At the DFT-r2SCAN level, Sr3Pd2Sn2 (Pbcm) shows a Sr 4d PDOS at EF (states/eV/Sr atom) of 0.25, a Pd 4d PDOS at EF (states/eV/Pd atom) of 0.21, a Sn 5s PDOS at EF (states/eV/Sn atom) of 0.020 and a Sn 5p PDOS at EF (states/eV/Sn atom) of 0.54.
At the DFT-r2SCAN level, Co2CrGe (P4/mmm) shows a density of states at the Fermi level of 0.31 per eV per atom.
According to r2SCAN+U, Sr2ScMoO6 (P-1) has an electron effective mass for density of states calculations of 1.9 m_0, an effective conduction band density of states (300 K) of 6.7e+19 cm⁻³, a separation between the lowest conduction band and the next one of the same spin of 0.11 eV, a hole effective mass of 5.9 m_0, a hole density-of-states effective mass of 15 m_0 and an effective valence band density of states (300 K) of 1.5e+21 cm⁻³.
At the DFT-r2SCAN level, 2H-CuAlO2 (P63/mmc) shows an Al NQCC (absolute value) of 3.42 MHz, a position of the highest-frequency peak in the aluminum NQR spectrum of 1.03 MHz, an electric field gradient Vzz at O of 3.42 ×10²¹ V/m², a ηQ(O) of 0.00, an O NQCC (absolute value) of 2.12 MHz and a position of the highest-frequency peak in the oxygen NQR spectrum of 0.635 MHz.
According to r2SCAN+rVV10, C7H6N2 (P2_1) has a shortest H–N distance of 1.03 Å, a shortest C–H distance of 1.08 Å, a shortest C–N distance of 1.33 Å and a C–C nearest-neighbor distance of 1.38 Å.
According to DFT-HSE06, RhSi3P3 (P2_1) has a computed lowest direct bandgap of 2.04 eV and a computed band gap including spin-orbit coupling of 1.77 eV.
According to r2SCAN+rVV10, NbS2BrCl (P-1) has a C11 of 112 GPa, a C12 of 23.1 GPa, a C13 of 8.2 GPa, a C22 of 89.6 GPa, a C23 of 7.9 GPa and a C33 of 30.1 GPa.
According to r2SCAN+rVV10, BaBS3 (P1) has a band-gap shift per unit pressure of -345 meV/GPa, a computed ∂Eg/∂(ln V) of 4.67 eV, a computed aV (lowest direct gap) of 3.47 eV and a K of 13.5 GPa.